Fr5ReO6 [#12] by r2SCAN shifted to the HSE06 gap -> refractive index at long wavelengths 2.07, electronic permittivity 4.27, refractive index at 589 nm 2.16, birefringence at long wavelengths 0.044, birefringence at 589 nm 0.057, Abbe number 14
UIClF [R3m] by r2SCAN+rVV10 shifted to the HSE06 gap -> refractive index at long wavelengths 1.99, electronic permittivity 3.97, refractive index at 589 nm 2.07, birefringence at long wavelengths 0.041, birefringence at 589 nm 0.083, onset of direct absorption at 1 per μm 2.74 eV